Formula & Symmetry & Method & Result & lab value \\
\hline
Cs1 K1 Pt1 S1 Te2 & P2$_{1}$/m & r2SCAN+rVV10 & density 5.45 g/cm³; cohesive energy 3.53 eV/atom & - \\
YbCu15ZnGa15Te32 & P1 & HSEsol & density 6.00 g/cm³; energy above competing phases 25 meV/atom & - \\
Li1 Si1 Y1 & P4/nmm & vdW-DF-cx & density 3.49 g/cm³; energy above competing phases 43 meV/atom; states at Fermi level 0.28 per eV per atom & - \\
Lu1 O3 Pr1 & Pnma & r2SCAN & density 8.34 g/cm³; energy above competing phases 1 meV/atom & - \\
Ir1 O24 V1 Zr10 & P1 & r2SCAN+U & density 6.12 g/cm³; energy above competing phases 71 meV/atom & - \\
As1 P1 Zr1 & Pnma & r2SCAN & density 6.09 g/cm³; energy above competing phases 14 meV/atom; cohesive energy 5.01 eV/atom; states at Fermi level 0.15 per eV per atom & - \\
Lu1 O14 Ti4 Y3 & R-3m & r2SCAN & density 5.57 g/cm³; energy above competing phases 11 meV/atom; cohesive energy 7.05 eV/atom & - \\
Ba5BiI5 & C2/m & r2SCAN+rVV10 & density 5.03 g/cm³; energy above competing phases 26 meV/atom; cohesive energy 3.61 eV/atom; states at Fermi level 0.43 per eV per atom & - \\
As1 Ga3 In4 O13 & R-3 & r2SCAN & density 6.29 g/cm³; energy above competing phases 103 meV/atom; cohesive energy 4.52 eV/atom & - \\
KMn4Se8 & R-3m & r2SCAN & density 4.82 g/cm³; energy above competing phases 112 meV/atom; cohesive energy 3.31 eV/atom; states at Fermi level 0.35 per eV per atom & - \\
Al1 Se2 Y1 & R-3m & r2SCAN+rVV10 & density 4.40 g/cm³; energy above competing phases 359 meV/atom; cohesive energy 4.59 eV/atom & - \\
Ag8 O19 Sb6 & I23 & r2SCAN & density 7.50 g/cm³; cohesive energy 3.83 eV/atom; states at Fermi level 0.029 per eV per atom & - \\
CuSiAsTe & Pmn21 & r2SCAN & density 5.29 g/cm³; energy above competing phases 32 meV/atom; cohesive energy 3.51 eV/atom; states at Fermi level 0.14 per eV per atom & - \\
strontium ferrate(VI) (SrFeO$_{4}$) & P2$_{1}$/c & r2SCAN+U & density 4.06 g/cm³; energy above competing phases 185 meV/atom & - \\
YPd5Hg2 & I4/mmm & LDA & density 12.92 g/cm³; energy above competing phases 35 meV/atom; states at Fermi level 0.49 per eV per atom & - \\
Bi3Ga5O12 & R3c & r2SCAN+rVV10 & density 8.52 g/cm³; energy above competing phases 124 meV/atom; cohesive energy 4.59 eV/atom & - \\
YTh5 & P-3m1 & LDA & density 11.68 g/cm³; energy above competing phases 10 meV/atom; states at Fermi level 1.17 per eV per atom & - \\
As3 Cd2 P1 Sn2 & C2 & r2SCAN+rVV10 & density 5.47 g/cm³; energy above competing phases 2 meV/atom; cohesive energy 2.96 eV/atom & - \\
C2 Ti1 V2 Zn1 & R-3m & r2SCAN & density 5.82 g/cm³; energy above competing phases 23 meV/atom; cohesive energy 5.72 eV/atom; states at Fermi level 0.51 per eV per atom & - \\
Tl4UO5 & I4/m & r2SCAN & density 9.59 g/cm³; cohesive energy 4.62 eV/atom & - \\
beta-pyrochlore CsW$_{2}$O$_{6}$ & - & r2SCAN & density 7.19 g/cm³; energy above competing phases 28 meV/atom; cohesive energy 6.09 eV/atom; states at Fermi level 0.49 per eV per atom & - \\
Mg1 Sb2 Sc2 Te1 & Immm & r2SCAN & density 5.16 g/cm³; energy above competing phases 102 meV/atom; cohesive energy 3.85 eV/atom; states at Fermi level 0.06 per eV per atom & - \\
Ga2Al2Si11C11O6 & P3m1 & r2SCAN+rVV10 & density 3.68 g/cm³; energy above competing phases 147 meV/atom; cohesive energy 6.26 eV/atom & - \\
Co1 Ge1 Ti1 & F-43m & r2SCAN & density 6.70 g/cm³; energy above competing phases 112 meV/atom; cohesive energy 4.87 eV/atom; states at Fermi level 0.88 per eV per atom & - \\
Gd15 Na1 O48 P1 Ti15 & P1 & r2SCAN+U & density 6.88 g/cm³; energy above competing phases 55 meV/atom & - \\
V$_{2}$O$_{5}$·3H$_{2}$O & C2 & r2SCAN+rVV10 & density 2.20 g/cm³; energy above competing phases 49 meV/atom; cohesive energy 4.56 eV/atom & V2O5(H2O)3 (navajoite): density 2.56 g/cm³ \\
Li1 Mg1 O4 Sb1 & I-42d & r2SCAN & density 4.63 g/cm³; energy above competing phases 25 meV/atom; cohesive energy 4.62 eV/atom & - \\
L12 MgAg$_{3}$ & - & r2SCAN & density 8.27 g/cm³; energy above competing phases 5 meV/atom; cohesive energy 2.70 eV/atom; states at Fermi level 0.28 per eV per atom & - \\
BeGaAlO4 & Imma & r2SCAN & density 4.70 g/cm³; energy above competing phases 100 meV/atom; cohesive energy 5.78 eV/atom & - \\
Mg2 Mo5 S8 W1 & P1 & r2SCAN+rVV10 & density 5.74 g/cm³; energy above competing phases 33 meV/atom; cohesive energy 5.12 eV/atom & - \\
F16 O16 P7 Ru1 Tl8 & Amm2 & r2SCAN+rVV10 & density 5.35 g/cm³; energy above competing phases 89 meV/atom; cohesive energy 4.46 eV/atom & - \\
Co3 Ge2 Sb1 & P6/mmm & r2SCAN & density 8.62 g/cm³; energy above competing phases 12 meV/atom; cohesive energy 4.17 eV/atom; states at Fermi level 0.30 per eV per atom & - \\